According to SevenNet-0 (machine-learned potential), SnSi7C6Ge2 (Pm) has a shear modulus (Hill average) of 66.85 GPa, a Young's modulus (Hill average) of 175.3 GPa, a Poisson's ratio (Hill average) of 0.311 and a Vickers hardness (empirical estimate) of 10.09 GPa.

According to GGA-PBE, the point defect V_Si[0] (site 2 of 3) in Ge5Si3 (P3m1) (32-atom host supercell) has a net spin moment of the cell of 0.001 μB and a largest spin moment on one atom of 0.000 μB.

According to GGA-PBE, a (10-10) slab of ZrTi2N3 (P-3m1) (film thickness 10.7 Å) has a density of states within about 0.2 eV of the Fermi level of 0.495 states/eV per atom.

According to PET-OMat-S (machine-learned potential), the point defect V_Mn[0] in manganese sulfide (R-3m) (Mn-rich environment, 28 atoms per supercell) has a formation energy of 0.0 eV.

According to r2SCAN meta-GGA, the point defect Co_Fe in BaFe2Al9 (P6/mmm) (1 of 4 replaced) has a density of states within about 0.4 eV of the Fermi level of 0.486 states/eV per atom.

At the r2SCAN meta-GGA level, a (100) slab of indium antimonide (film thickness ~12 Å) shows a work function of 4.5 eV.

At the GGA-PBEsol level, the point defect Ag_Cd in defect chalcopyrite cadmium gallium selenide (1 of 5 replaced) shows a lattice constant a of 5.733 Å, a lattice constant c of 10.73 Å, a mean distance from the doped site to its 4 nearest neighbours of 2.578 Å and a change in volume per atom of -0.564 %.

According to r2SCAN meta-GGA, a (110) slab of chalcopyrite NaPN2 (film thickness 7.0 Å) has an ionization potential of 5.4 eV.

At the GGA-PBEsol level, the point defect Si_Co[0] in CoNiSi4 (P4/mmm) (supercell size: 24 atoms, reference: pure elements) shows a formation energy of 3.8 eV.

According to RPBE, the point defect V_Nb[0] in niobium disilicide (P3212) (Nb-rich environment, 27 atoms per supercell) (remark: doubtful: it includes the strain energy of another functional's geometry) has a formation energy of 3.8 eV.

At the GGA-PBEsol level, a (010) slab of TaNbC2 (R-3m) (film thickness 6.3 Å) shows a density of states within about 0.2 eV of the Fermi level of 0.415 states/eV per atom.

According to TPSS, an isolated sheet of SnSb2Te4 (R-3m) (1-layer-thick film) has a calculated band gap of 0.7 eV.